DFT results

r²SCAN gives the (0001) surface of NdRe2 [P63/mmc] (ending in half a plane of Re over Nd) a Δz of surface Re (positive away from the slab center) of -0.47 Å. r2SCAN+rVV10 predicts that the (101) surface of AgMg2AlTe4 [I-42m] (ending in half a plane of Ag over Te) has a Δz of surface Ag (positive away from the slab center) of -1.17 Å. r2SCAN+U predicts that the (100) surface of BaLa2NiO5 [Immm] (ending in BaLa2NiO5 over BaLa2NiO5) has a Δz of surface Ba (positive away from the slab center) of -0.50 Å, a Δz of surface Ni (positive away from the slab center) of -0.09 Å and a Δz of surface La (positive away from the slab center) of -0.01 Å. r²SCAN predicts that the (0001) face of ScAuAl4Ge2 [R-3m, No. 166] (terminated by half a layer of Sc, with Ge beneath) has a Δz of surface Sc (positive away from the slab center) of -0.43 Å.